Computed values

monoclinic Sr$_{3}$Hg$_{2}$Sb$_{4}$ in No. 12 was studied in r2SCAN+rVV10, where its computed bandgap equals 0.0 eV.
Within r2SCAN meta-GGA, Ca2Mg3Au2In in Cm is found to have a R at λ = 450 nm of 65 %, a R at λ = 550 nm of 62 %, a R at λ = 633 nm of 58 % and a R at λ = 650 nm of 58 %.